## lanthanum oxycyanamide (P-3m1), p-type transport
r2SCAN with spin–orbit coupling results
peak relaxation-time-normalized power factor at 300 K: 52 ×10¹⁰ W/(m K² s)
peak relaxation-time-normalized power factor at 600 K: 61 ×10¹⁰ W/(m K² s)
peak relaxation-time-normalized power factor at 900 K: 60 ×10¹⁰ W/(m K² s)